We ran r2SCAN+rVV10 on polar orthorhombic (Pca21) Hf0.5Zr0.5O2 with Ga on 12.5% of the cation sites and compensating vacancies on 3.12% of the O sites (stress-free, one quasi-random Hf14Zr14Ga4O62 cell) and found that its CN_eff(Ga) is 5.1, its average length of bonds to Ga is 1.960 angstrom, its CN_eff(Hf) is 6.4, its average length of bonds to Hf is 2.116 angstrom, its CN_eff(Zr) is 6.4 and its average length of bonds to Zr is 2.129 angstrom.
We ran r2SCAN+rVV10 on Ga0.75Sc0.25N with 16.7% cation-site Gd doping in the layered-hexagonal (h-BN-type) phase, layers held planar (σ = 0, single SQS configuration, Ga28Sc12Gd8N48) and found that its CN_eff(Ga) is 3.8, its average length of bonds to Ga is 2.001 angstrom, its CN_eff(Gd) is 4.7, its average length of bonds to Gd is 2.282 angstrom, its CN_eff(Sc) is 4.6 and its average length of bonds to Sc is 2.136 angstrom.